With r2SCAN+SOC, we obtain for BaZnSb2 (space group P4/nmm) an average DOS within approximately ±0.2 eV of the Fermi level of 0.151 states/eV per atom.